compound & functional & remark & bond dissociation energy at 0 K [eV] \\
\hline
gas-phase dissociation Si(CH2Ph)F3 → SiF3 + CH2Ph & B2GP-PLYP-D3(BJ)//ωB97X-D3(BJ) & not checked against measurements; spin-contaminated & 3.84 \\